First-principles data

Hf3ZrS8 in C2/m, +3% uniaxial strain along [001], other dimensions held by PBE+D3(BJ) => directional harmonic mean hole mass ⟨1/m_h*⟩⁻¹ 0.700 m_0, strain-induced change in total energy 8.111 meV per atom, applied uniaxial stress (σ > 0 for tension) 4.046 GPa